DFT (r2SCAN) run on B4 zinc oxide, As_Zn center, q = +3 (remark: such values missed their lab check) finished: O 1s core-electron binding energy shift ΔCEBE referenced to defect-free bulk (initial-state model, mean of 4 atoms at a distance of 1.7 Å from the defect centre) = 3.01 eV, initial-state shift in O 1s core-electron binding energy (ΔCEBE) from its perfect-crystal value, for a single atom 3.2 Å from the defect center = 1.33 eV
ωB97X-D3(BJ) run on transition state for the gas-phase silylation reaction TaF5 + SiHCl3 → Ta(SiCl3)F4 + HF, on the singlet surface finished: imaginary frequency magnitude = 306 1/cm, length of the additional Ta-Cl bond between the two reactants = 2.72 Å, bond order (Mayer) of the additional Ta···Cl bonding interaction between the reactants = 0.33, Σq_Hirshfeld (atoms of reactant 1) = -0.13 e
ωB97X-D3(BJ) run on gaseous SiMeCl2⁺, singlet, cation of: dichloro(methyl)silicon finished: distance between Si and C = 1.814 Å, center-to-ligand Si-Cl separation = 1.955 Å, smallest C–Si–Cl valence angle = 121 deg, maximum C–Si–Cl valence angle = 122 deg, angle between two Si–Cl bonds = 117 deg
DFT (LDA) run on polar orthorhombic (Pca21) Hf0.5Zr0.5O2 with Ba on 3.12% of the cation sites and compensating vacancies on 1.56% of the O sites, (111) film at -2% biaxial strain, one quasi-random Zr16Hf15BaO63 cell, single domain, axis 1 the long one and 3 along the polarization as counted from fluorite (remark: not checked against measurements) finished: stress-form piezoelectric constant (e33) = -2.45 C/m², stress-form piezoelectric constant (e31) = -1.06 C/m², stress-form piezoelectric constant (e32) = -2.01 C/m², stress-form piezoelectric constant (e15) = -0.10 C/m², stress-form piezoelectric constant (e24) = 0.70 C/m²
optB88-vdW//rev-vdW-DF2 run on HCN(ads) → CH(ads) + N(ads) on Al-terminated RuAl(100) (remark: not checked against measurements) finished: reaction energy at infinite separation of the adsorbed species = 0.32 eV
r2SCAN+rVV10 run on wurtzite MgO with 8 Be for Mg in 16 formula units, single SQS, zero stress, space group P1 (remark: not checked against measurements; the wurtzite cell's phonons weren't tested) finished: lattice constant along the shortest axis = 3.065 Å, intermediate lattice parameter = 3.087 Å, length of the longest cell axis = 4.581 Å, V_f.u. = 18.35 Å3, greatest distance of any atom from its ideal site = 0.60 Å
PBEsol ΔSCF on r2SCAN+rVV10 geometries run on (0001) face of beta-Si3N4 bearing 6.0 NH2 and 6.0 NH species per square nanometre, N atom (in C4H14N3Ti; bonded to 2 H and Ti; donating an H bond to N) of the adsorbed product of the step N-Ti(NMe2)3* + NH3 → N-Ti(NH2)(NMe2)2* + HNMe2 (earlier: Ti(NMe2)4 binds at N-H and loses NMe2 as HNMe2), adsorbed at a surface density of 0.67 × 10¹⁴ per cm² (remark: its lab check passed, but had no case like this; the product may have lower forms) finished: N 1s core ionization energy (relative to the vacuum level of the surface with no adsorbate, calibrated using one experimental peak) = 401.65 eV, ΔE_B(N 1s) relative to the substrate line = 1.09 eV
scalar-relativistic r2SCAN run on free pair of neutral magnesium and mercury atoms, lowest state found, V(r)/(Z_1Z_2e²/4πε_0r) (remark: not checked against measurements) finished: screening function at an interatomic distance of 2 Å = 0.000406, screening function at an interatomic distance of 2.2 Å = 0.000208, screening function at an interatomic distance of 2.4 Å = 9.56e-05, screening function at an interatomic distance of 2.6 Å = 3.36e-05, screening function at an interatomic distance of 2.8 Å = 8.56e-07, screening function at an interatomic distance of 3 Å = -1.51e-05
transition-state theory on r2SCAN+rVV10 run on hydroxylated monoclinic HfO2(-111) with 2.3 terminal and 2.3 bridging OH/nm², reaction O-H* + SiH3(NSi2H6) → O-SiH3* + disilazane (first ligand exchange), A = 1.31 nm² per surface cell (remark: this method missed its lab check on barriers; other bonds change too; the products lie above the transition state) finished: base-10 logarithm of the per-site rate (s⁻¹, per free site) of barrier crossing from the gas at 1 Torr and 400 °C = 4.1
ωB97X-D3(BJ) run on gaseous In(SiMe3)Cl2⁻, doublet, anion of: dichloro(trimethylsilyl)indium finished: zero-point vibrational energy (ZPVE) = 3.076 eV
DFT-PBEsol run on Σ5 (310)[001] STGB in fcc Au (remark: not checked against measurements) finished: W_sep (work of separation) = 2.00 J/m²
LAK on r2SCAN geometries run on low-density amorphous InGaZnO4 (5.24 g/cm³), O atom (bonded to 1 In and 3 Zn; 2.81 Å from the defect) at an O vacancy holding one H (charge -1; as H on metal; the missing O was bonded to 2 Ga and 1 Zn; nearest metals Ga at 1.4 Å, Ga at 1.4 Å, Zn at 1.9 Å, Ga at 3.8 Å and In at 3.8 Å) (remark: such values missed their lab check; a learned potential made the glass; metals trap two of the electrons, and in HSE06 such forms are almost never as stable as charge +1) finished: ¹⁷O QCC (C_Q) = -0.91 MHz
r2SCAN+rVV10 run on dangling bond on a silicon atom with two nitrogen and one oxygen nearest neighbors, in the vicinity of the Si4O5N2/Si(001) interface, 1.9 Å into the amorphous Si4O5N2 from interface 1, total charge 0, reaction: Si• + HF → Si-F + H (remark: one path at one site in one model; the bonds that change differ from those named; the released atom ends up bonded, not free; may include a change elsewhere in the stack; not checked against measurements) finished: initial-state energy relative to the isolated neutral dangling bond and gas-phase HF = -0.52 eV, saddle-point energy relative to the neutral dangling bond and HF at infinite separation = 0.46 eV, asymptotic reaction energy (separated reactants to separated products) = -0.90 eV
optB88-vdW//rev-vdW-DF2 run on the reaction HCOOH* → CHOH* + O* on Ir(111) (remark: not checked against measurements) finished: reaction energy at infinite separation of the adsorbed species = 0.16 eV
DFT-PBEsol run on Co (cobalt) [#194], (0001) cleavage through a layer of substitutional Y on Co sites, 4.78 Y atoms/nm² (1 per 4 primitive surface cells), charge-neutral supercell, cleaved between atomic layers 1.98 Å apart (remark: this method missed its lab check) finished: segregation energy per Y atom from the bulk to the relaxed fracture surface (negative for an embrittler) = -3.12 eV, relative change in relaxed work of separation with respect to the pure crystal = -47.2 %
scalar-relativistic r2SCAN run on free pair of neutral iron and platinum atoms, different orbitals for different spins, lowest state found (remark: spin-contaminated, so the true ground state's may differ) finished: N_α − N_β at R = 0.6 Å = 2
HSE06 ΔSCF on r2SCAN geometries run on amorphous In-Ga-Zn-O (In:Ga:Zn = 10:1:1), In atom (neighbours O at 2.08, 2.12, 2.18 and 2.31 Å; H at 1.80 Å; nearest metal In at 3.17 Å; 1.8 Å from the defect) at an O vacancy holding one H (charge -1; as H on metal; the missing O was bonded to 4 In; nearest metals In at 2.2 Å, In at 2.4 Å, In at 2.5 Å, In at 2.6 Å and In at 2.6 Å) (remark: not checked against measurements; a learned potential made the glass; it may ionize in a larger cell; metals trap two of the electrons, and in HSE06 such forms are almost never as stable as charge +1; without the cell's charged background, about 0.2 eV higher per unit of positive charge) finished: E_B(In 3d) − ⟨E_B(In 3d, defect-free film)⟩ = 0.20 eV
optB88-vdW//rev-vdW-DF2 run on bond scission in TiI3* yielding TiI2* + I* on Si-terminated TiSi(210) (axes chosen so that b < c < a) (remark: the same calculation in rev-vdW-DF2 missed its lab check; the top lies below the separated reactants or products) finished: transition-state energy relative to the adsorbed reactant = 0.46 eV
r2SCAN+rVV10 run on wurtzite GaN with 33.3% In on the cation sublattice, fully relaxed, single Ga32In16N48 SQS finished: effective coordination number of Ga = 4.0, average bond length l_av of Ga = 1.960 Å, effective coordination number of In = 4.0, average bond length l_av of In = 2.130 Å, effective coordination number of N = 3.8, average bond length l_av of N = 1.999 Å
RPBE run on the (33-62)[1-100] symmetric tilt grain boundary in hcp Ru (remark: the same calculation in r2SCAN missed its lab check) finished: E_GB = 1.756 J/m²
r2SCAN on HSE06 geometries run on baddeleyite (zirconia), Cl_O center, charge +2, spin 1/2, on the O site with 3 Zr at a mean 2.09 Å, about C1 symmetry, nucleus: O with 3 Zr at 2.05 to 2.18 Å, 2.62 Å from the atom with the most spin (remark: this charge is never the stable one) finished: ¹⁷O quadrupole coupling constant = -1.12 MHz, site spin magnetisation (Voronoi-cell integration) = 0.077 electrons
DD-r2SCAN run on zinc-blende SiGe [F-43m], interstitial H, an ordered alloy, net spin 1 μB at charge 0 and 0 μB at charge -1 (remark: one charge is never the lowest (negative U); such barriers missed their lab check, and real ones can be far lower) finished: electron capture barrier from Marcus theory (initial charge state 0) = 1.47 eV, non-radiative hole-capture barrier by Marcus theory, starting from charge state -1 = 0.02 eV
RPBE ΔSCF on r2SCAN+rVV10 geometries run on (110) surface of molybdenum with a 2×1 superstructure of oxygen in threefold hollows at half-monolayer coverage, I atom (bonded to Hf, and to 2 Mo of the surface) of intact adsorbed HfI4, adsorbed at a surface density of 0.89 × 10¹⁴ per cm² (remark: its lab check passed, but had no case like this) finished: Fermi-referenced I 3d5/2 XPS binding energy calibrated to a single measured peak = 619.61 eV
r2SCAN+rVV10 run on HfCp(NMe2)3 adsorbed on bare monoclinic WO3(001), adsorbed as the whole molecule, 0.92 per square nanometre (remark: not checked against measurements; the gap nearly closes, so it's sensitive to the cell and method) finished: adsorption energy, negative when adsorption is favourable = -2.17 eV
LAK on r2SCAN geometries run on amorphous In-Ga-Zn-O (In:Ga:Zn = 5:1:6), Zn atom (bonded to 4 O; 3.04 Å from the defect) at interstitial H (charge +1; as a hydroxyl; nearest metals In at 2.5 Å, In at 2.7 Å, In at 2.7 Å, Zn at 2.8 Å and Zn at 3.0 Å) (remark: such values missed their lab check; a learned potential made the glass) finished: ⁶⁷Zn quadrupolar coupling constant C_Q = 32.9 MHz
transition-state theory on RPBE with PBEsol's prefactor run on a single Cu adatom on Ti(0001) under 3% of biaxial tension (remark: not checked against measurements; only a scale, as the barrier is under 3 kT) finished: hopping rate per path in the easiest direction at 25 °C = 5.5e+11 s⁻¹, hopping rate per path in the easiest direction at 100 °C = 7.3e+11 s⁻¹, hopping rate per path in the easiest direction at 250 °C = 9.9e+11 s⁻¹, hopping rate per path in the easiest direction at 400 °C = 1.2e+12 s⁻¹
PBE0-D3(BJ)//ωB97X-D3(BJ) run on the gas-phase dissociative ionization e⁻ + C2H3F → CHF=CH + H⁺ + 2 e⁻, parent molecule: fluoroethylene finished: thermodynamic energy threshold E_thr at 0 K = 18.40 eV
LAK + Boltzmann transport with a constant mean free path run on MoAl4 [#8], at the r2SCAN equilibrium geometry, lattice constants ordered c < a < b (remark: not checked against measurements) finished: three-axis-averaged transverse orbital Δρ/ρ(0) at Bℓ = 100 T nm (ℓ the mean free path) = 1.2 %, three-axis-averaged transverse orbital Δρ/ρ(0) at Bℓ = 1000 T nm (ℓ the mean free path) = 40 %, longitudinal orbital MR ratio [ρ(B) − ρ(0)]/ρ(0) at Bℓ = 100 T nm, three-axis mean = 0.40 %, longitudinal orbital MR ratio [ρ(B) − ρ(0)]/ρ(0) at Bℓ = 1000 T nm, three-axis mean = 13 %
PBE0-D3(BJ)/SMD//B3LYP-D4 run on the aqueous cleavage of the Si-C bond of SiF3-CH(SiH3)2 (a cluster model of SiC or SiCO) by HF2⁻, 3 further explicit waters, etchant at 1 mol/L, associative path (remark: this method missed its lab check; the change with temperature is unreliable) finished: log10 of the Eyring rate constant per bond (s⁻¹) at 80 °C and 1 M etchant = -4.0
ωB97M-V//ωB97X-D3(BJ) run on gaseous Pt(MeCp)Me3, name: trimethyl(methylcyclopentadienyl)platinum finished: C 2p character of the vertically ionized orbital = 70 %, Pt 5d character of the vertically ionized orbital = 22 %, H 1s character of the vertically ionized orbital = 5 %, root-mean-square orbital radius r_rms of the electron removed by vertical ionization = 2.1 Å
PBEsol ΔSCF on HSE06 geometries run on a-SiO2/(-201) β-Ga2O3 heterostructure, Ga atom (bonded to 6 O at 1.94 to 2.06 Å; 7.0 Å into the β-Ga2O3 from the interface) in a stack (remark: atoms' shifts narrowly missed their lab check; one small model of the interface) finished: ΔBE of Ga 2p (reference: mean line inside β-Ga2O3) = -0.03 eV, initial-state part of the Ga 2p shift (relative to the mean line inside the β-Ga2O3) = -0.08 eV, final-state (screening) part of the Ga 2p shift (relative to the mean line inside the β-Ga2O3) = 0.05 eV
DFT-PBEsol run on O at the coincidence interface of Cu(111) with Ta-terminated WC-type TaN(0001), one solute atom per 0.66 nm², matched at 4:3 surface cells, rotated by 30°, TaN strained by -0.6% and -0.6% (remark: the same calculation in r2SCAN missed its lab check; an idealized interface, with no sites tried inside the TaN; the conductor would break within itself first) finished: effect of solute on work of separation, per solute atom, Rice-Wang (positive = cohesion-enhancing, negative = embrittling), Cu-side fracture surface carrying the solute = 0.72 eV